First-principles data

| Formula | Space group | Functional | Result |
|---|---|---|---|
| orthorhombic SnMnS2 | Pmn21 | r²SCAN+rVV10 | crystallographic density Dx 4.32 g/cm³; energy relative to the most stable decomposition products 17 meV/atom; crystal binding energy relative to isolated atoms 4.07 eV/atom |
| tetragonal NbLa2O4 | I4/m | r²SCAN+rVV10 | crystallographic density Dx 6.18 g/cm³; energy relative to the most stable decomposition products 97 meV/atom; crystal binding energy relative to isolated atoms 7.06 eV/atom |
| monoclinic Mn2CaGeN4 | P21/c | r2SCAN meta-GGA | crystallographic density Dx 5.11 g/cm³; energy relative to the most stable decomposition products 170 meV/atom; crystal binding energy relative to isolated atoms 4.47 eV/atom |
| monoclinic OsSnNa2O6 | P21/c | r²SCANh | largest atom-resolved magnetic moment 0.90 μB; magnetisation μ0M 0.21 T; lowest energy among non-FM spin configurations, referenced to FM 11 meV per magnetic atom |
| tetragonal SnGa2Fe | P4/mmm | r2SCAN meta-GGA | crystallographic density Dx 6.99 g/cm³; energy relative to the most stable decomposition products 83 meV/atom; crystal binding energy relative to isolated atoms 3.40 eV/atom; electronic DOS g(EF) 0.33 per eV per atom |
| La2NiMnO6 | C2 | r²SCAN+U | shear modulus G 75 GPa; Young modulus 196 GPa |
| orthorhombic RuAuLaO4 | Pmc21 | r2SCAN meta-GGA | crystallographic density Dx 8.15 g/cm³; energy relative to the most stable decomposition products 103 meV/atom; crystal binding energy relative to isolated atoms 5.42 eV/atom |
| Mo2O3 | P4/mbm | r2SCAN meta-GGA | crystallographic density Dx 5.95 g/cm³; energy relative to the most stable decomposition products 131 meV/atom; crystal binding energy relative to isolated atoms 5.72 eV/atom; electronic DOS g(EF) 0.16 per eV per atom |